Simulation summary

rock-salt BaTe (Fm-3m)
functional: r2SCAN+SOC
undoped carriers of each sign (900 K): 2.4e+15 per cm³

CdAg2GeTeSe3 (Cm)
functional: HSE06+SOC
undoped carriers of each sign (600 K): 2.2e+16 per cm³
undoped carriers of each sign (900 K): 4.1e+17 per cm³

stannous sulfide (P-1)
functional: r2SCAN+SOC
remark: The undoped crystal's own electrons and holes change the coefficient by 10 μV/K or more up to 10¹⁸ per cm³ at 900 K, and the second set's often at heavier doping and lower temperature too. Those values hang on the gap, and on giving electrons and holes the same relaxation time. r2SCAN usually makes a gap too narrow. HSE06 gives these bands a gap of 0.99 eV
undoped carriers of each sign (600 K): 1.8e+16 per cm³
undoped carriers of each sign (900 K): 4.3e+17 per cm³

Au2BaTe2 (I4_1/amd)
functional: HSE06+SOC
undoped carriers of each sign (900 K): 1.8e+15 per cm³